Computed values

compound & system & theory & remark & result \\
\hline
Sb-substituted Si site at the coincidence heterointerface of Si-terminated CoSi$_2$(111) with body-centered cubic Ta(110) & one impurity atom per 1.22 nm², near-coincidence match of 5:8 surface cells, in-plane rotation 24.7°, misfit accommodated by straining the tantalum 0.5% and -1.5% & r2SCAN & not checked against measurements; an idealized interface, with no sites tried inside the Ta; the conductor would break within itself first & segregation energy to the Ta free surface created by fracture, relative to a substitutional solute in bulk CoSi$_2$ (negative if bound) -2.21 eV \\
Ru-for-Co substitution at the coincidence-site-lattice interface of CoSi$_2$(111) and 3C-SiC(111), both Si-terminated & one impurity atom per 1.10 nm², near-coincidence match of 9:13 surface cells, in-plane rotation 13.9°, misfit accommodated by straining SiC 1.5% and 1.5% & r2SCAN & not checked against measurements; an idealized interface, with no sites tried inside the SiC & ΔE$_{FS}$ of a substitutional solute, bulk CoSi$_2$ site to CoSi$_2$ fracture surface (negative if bound) -0.63 eV \\